Computed values

## Ag4HfTe4 (space group I-42m)
r2SCAN+rVV10 results
shear modulus: 13.6 GPa
tensile modulus: 37.0 GPa
Poisson coefficient: 0.36
ρ: 6.97 g/cm3
incompressibility K: 43.2 GPa
universal anisotropy index A^U: 0.23

## ScYSb2 (space group R-3m, #166)
r2SCAN+rVV10 results
shear modulus: 41.0 GPa
tensile modulus: 103 GPa
Poisson coefficient: 0.25
ρ: 5.74 g/cm3
incompressibility K: 68.8 GPa
universal anisotropy index A^U: 1.1

## Mn2Sc2Ge2C (space group C2/m, #12)
DFT-r2SCAN results
shear modulus: 61.9 GPa
tensile modulus: 155 GPa
Poisson coefficient: 0.25
ρ: 5.54 g/cm3
incompressibility K: 103 GPa
universal anisotropy index A^U: 0.44

## WTa3Ba2O12 (space group R-3m, #166)
r2SCAN+U results
shear modulus: 78.3 GPa
tensile modulus: 187 GPa
Poisson coefficient: 0.19
ρ: 7.05 g/cm3
incompressibility K: 101 GPa
universal anisotropy index A^U: 0.10

## AlBiBa2O6 (space group Fm-3m, #225)
DFT-r2SCAN results
shear modulus: 93.6 GPa
tensile modulus: 231 GPa
Poisson coefficient: 0.24
ρ: 7.50 g/cm3
incompressibility K: 146 GPa
universal anisotropy index A^U: 0.35

## EuAgSeF (space group P4/nmm)
DFT-r2SCAN results
shear modulus: 28.0 GPa
tensile modulus: 72.9 GPa
Poisson coefficient: 0.30
ρ: 7.53 g/cm3
incompressibility K: 61.3 GPa
universal anisotropy index A^U: 0.22

## RhLaTeO6 (space group P-31c, #163)
DFT-r2SCAN results
shear modulus: 53.8 GPa
tensile modulus: 144 GPa
Poisson coefficient: 0.34
ρ: 6.26 g/cm3
incompressibility K: 145 GPa
universal anisotropy index A^U: 0.67

## Sn2Gd (space group Cmcm, #63)
DFT-r2SCAN results
shear modulus: 40.3 GPa
tensile modulus: 99.0 GPa
Poisson coefficient: 0.23
ρ: 8.15 g/cm3
incompressibility K: 59.0 GPa
universal anisotropy index A^U: 0.66

## BaV13O18 (space group P1)
r2SCAN+U results
shear modulus: 84.4 GPa
tensile modulus: 214 GPa
Poisson coefficient: 0.27
ρ: 5.24 g/cm3
incompressibility K: 155 GPa
universal anisotropy index A^U: 0.33

## BaRhZn2In (space group P4/mmm)
DFT-r2SCAN results
shear modulus: 27.7 GPa
tensile modulus: 73.0 GPa
Poisson coefficient: 0.31
ρ: 6.54 g/cm3
incompressibility K: 65.4 GPa
universal anisotropy index A^U: 6.8

## Al4Ca3Si2 (space group C2/m, #12)
DFT-r2SCAN results
shear modulus: 39.2 GPa
tensile modulus: 94.2 GPa
Poisson coefficient: 0.20
ρ: 2.25 g/cm3
incompressibility K: 46.1 GPa
universal anisotropy index A^U: 0.73

## AuNi4La2Si3 (space group P-4m2, #115)
DFT-r2SCAN results
shear modulus: 36.3 GPa
tensile modulus: 99.5 GPa
Poisson coefficient: 0.37
ρ: 7.88 g/cm3
incompressibility K: 129 GPa
universal anisotropy index A^U: 0.85